DFT results

| Compound | Symmetry | Method | Cell volume per atom [Å³ per atom] |
|---|---|---|---|
| W2Ga | #140 | r2SCAN | 15.2 |
| Na4OCl2 | #139 | LDA | 18.6 |